[ωB97M(2) with measured sublimation enthalpies] the reaction MoO2I2(g) + 4 CH3OH(g) → Mo(s) + 4 HCHO(g) + 2 H2(g) + I2(g) + 2 H2O(g) (remark: the same calculation in ωB97M-V missed its lab check): ΔH_rxn(298 K) = 4.12 eV
[CCSD(T) with measured sublimation enthalpies] the reaction RhF6(g) + 2 NH3(g) → Rh(s) + N2(g) + 6 HF(g): ΔH_rxn(298 K) = -9.75 eV
[ωB97M-V with measured sublimation enthalpies] the reaction Ni(CH2CHCH2)Cp(g) + 3 CH3CH2OH(g) → Ni(s) + 8/3 CH3CHCH2(g) + 3 CH3CHO(g) (remark: this method missed its lab check): ΔH_rxn(298 K) = -0.44 eV
[ωB97M(2) with measured sublimation enthalpies and rev-vdW-DF2's formation energy of the solid] reaction Ni(iPr-dad)2(g) + Al(C2H5)3(g) → NiAl(s) + 2 iPr-dad(g) + 3/2 C2H4(g) + 3/2 C2H6(g), iPr-dad: 1,4-diisopropyl-1,4-diazabutadiene (remark: the same calculation in ωB97M-V missed its lab check): ΔH_rxn(298 K) = -0.51 eV
[CCSD(T) with measured sublimation enthalpies and rev-vdW-DF2's formation energy of the solid] the reaction Cu(hfac)(vtms)(g) + 2 Al(CH3)3(g) + 2 H2(g) → CuAl(s) + Al(hfac)(CH3)2(g) + vtms(g) + 4 CH4(g), hfac: hexafluoroacetylacetonate, vtms: vinyltrimethylsilane, SiC5H12: ΔH_rxn(298 K) = -4.44 eV
[ωB97M(2) with measured sublimation enthalpies and rev-vdW-DF2's formation energy of the solid] process that consumes TiI₄(g) and 3 Si₂H₆(g) to deposit TiSi₂(s) and evolve SiI₄(g), 3 H₂(g) and 3 SiH₄(g) (remark: the same calculation in ωB97M-V missed its lab check): ΔH_rxn(298 K) = -1.10 eV
[ωB97M(2) with measured sublimation enthalpies and rev-vdW-DF2's formation energy of the solid] the reaction Ti(CH3)2Cp2(g) + 1/2 Si2H6(g) → TiSi(s) + 16/7 CpH(g) + 3/2 H2(g) + 4/7 CH4(g) (remark: the same calculation in ωB97M-V missed its lab check): ΔH_rxn(298 K) = 0.35 eV
[ωB97M-V with measured sublimation enthalpies] reaction Ir(hfac)(CO)2(g) + 2 HCOOH(g) → Ir(s) + CF3CHO(g) + 7 CO(g) + 1/2 H2(g) + 3 HF(g), hfac: hexafluoroacetylacetonate (remark: this method missed its lab check): ΔH_rxn(298 K) = 3.07 eV
[ωB97M(2) with measured sublimation enthalpies] the reaction Co(CH2CHCH2)(CO)3(g) + 3 HCOOH(g) → Co(s) + 9 CO(g) + 11/2 H2(g) (remark: the same calculation in ωB97M-V missed its lab check): ΔH_rxn(298 K) = 8.12 eV
[ωB97M-V with measured sublimation enthalpies] reaction Ru(cymene)(chd)(g) + 43/3 O3(g) → Ru(s) + 16 CO2(g) + 11 H2O(g), chd: 1,3-cyclohexadiene, cymene: p-cymene (remark: this method missed its lab check): ΔH_rxn(298 K) = -119.59 eV
[ωB97M-V with measured sublimation enthalpies] reaction W(C₆H₆)₂(g) + 3 H₂(g) → W(s) + C₆H₆(g) + 3 C₂H₄(g) (remark: this method missed its lab check): ΔH_rxn(298 K) = -2.15 eV
[ωB97M-V with measured sublimation enthalpies and rev-vdW-DF2's formation energy of the solid] reaction 3 Mo((CH3)3CN)2(N(CH3)2)2(g) + SiHCl3(g) → Mo3Si(s) + 6 CH3C(CH2)CH3(g) + 6 CH3NCH2(g) + 5 H2(g) + 3 N2(g) + 3 HCl(g) (remark: this method missed its lab check): ΔH_rxn(298 K) = 6.04 eV
[ωB97M(2) with measured sublimation enthalpies and rev-vdW-DF2's formation energy of the solid] reaction Ti(N(CH3)2)4(g) + 7 AlH3(N(CH3)3)(g) → Al3Ti(s) + 4 AlH2(N(CH3)2)(g) + 7 N(CH3)3(g) + 13/2 H2(g) (remark: the same calculation in ωB97M-V missed its lab check): ΔH_rxn(298 K) = 2.42 eV
[ωB97M(2) with measured sublimation enthalpies and rev-vdW-DF2's formation energy of the solid] reaction 5 MoOCl4(g) + 26 SiH3Cl(g) → Mo5Si3(s) + 5 SiCl4(g) + 13 SiCl2(g) + 5 SiO(g) + 39 H2(g) (remark: the same calculation in ωB97M-V missed its lab check): ΔH_rxn(298 K) = 3.72 eV
[ωB97M(2) with measured sublimation enthalpies and rev-vdW-DF2's formation energy of the solid] reaction RuCp2(g) + 17/7 Al(CH3)3(g) → RuAl(s) + 10/7 Al(CH3)2Cp(g) + CpH(g) + 1/2 H2(g) + 16/7 CH4(g) (remark: the same calculation in ωB97M-V missed its lab check): ΔH_rxn(298 K) = -1.03 eV
[ωB97M(2) with measured sublimation enthalpies] the reaction Pt(CH3)2(cod)(g) + 2 HCHO(g) → Pt(s) + 5 C2H2(g) + 2 CO(g) + 6 H2(g), cod: 1,5-cyclooctadiene (remark: the same calculation in ωB97M-V missed its lab check): ΔH_rxn(298 K) = 11.05 eV